First-principles data

alpha-Al2O3 (space group R-3c), Ga on Al's site next to Si on Al's site, charge -1, C3 symmetry by HSE06 at r2SCAN's lattice -> interatomic distance d_Si–O from the defect Si, averaged over 6 adjacent O atoms 1.813 Å